With PBE0-D3(BJ)//ωB97X-D3(BJ), we obtain for gaseous WCp(NO)⁺ (doublet, cation of: (cyclopentadienyl)(nitrosyl)tungsten) an electronic energy of the sextet relative to the doublet of 0.44 eV and a ΔE_elec (quartet − doublet) of 0.54 eV.
With r2SCAN-D4//ωB97X-D3(BJ), we obtain for gaseous MnCp2 (name: bis(cyclopentadienyl)manganese) (remark: a ground state's spin is unsure) an electronic energy of the sextet relative to the doublet of 0.24 eV.
With r2SCAN-D4//ωB97X-D3(BJ), we obtain for gaseous MnI(CO)5⁺ (doublet, cation of: pentacarbonyliodomanganese) an electronic energy of the sextet relative to the doublet of 1.94 eV.
With PBE0-D3(BJ)//ωB97X-D3(BJ), we obtain for gaseous MoCpMe⁻ (doublet, anion of: (cyclopentadienyl)(methyl)molybdenum) an electronic energy of the sextet relative to the doublet of 0.03 eV and a ΔE_elec (quartet − doublet) of 0.28 eV.
Calculations on gaseous Mo(MeCp)(CO) (name: carbonyl(methylcyclopentadienyl)molybdenum) with PBE0-D3(BJ)//ωB97X-D3(BJ) (remark: a ground state's spin is unsure) yield an electronic energy of the sextet relative to the doublet of 0.09 eV and a ΔE_elec (quartet − doublet) of 0.29 eV.